[r²SCAN+U] Zn2Cr2O7 (space group C2/c): nearest-neighbour bond length d(Cr–O) = 1.64 Å, nearest-neighbour bond length d(Zn–O) = 1.95 Å
[DFT (r2SCAN)] RuTa3S6 (space group P6_322), 99Ru Mössbauer parameters: ruthenium isomer shift referenced to metallic ruthenium = -0.68 mm/s, e²qQ for Ru = 0.27 mm/s, ruthenium electric field gradient (Vzz) = 3.47 ×10²¹ V/m², asymmetry parameter of the electric field gradient at Ru = 0.00